Simulation summary

Ca4TlSn3 (P4/mmm)
functional: r2SCAN
net magnetization: 0.0 μ_B/atom

CuBeF4 (P21/c)
functional: r2SCAN+U+rVV10
remark: the magnetic order is undecided
net magnetization: 0.0 μ_B/atom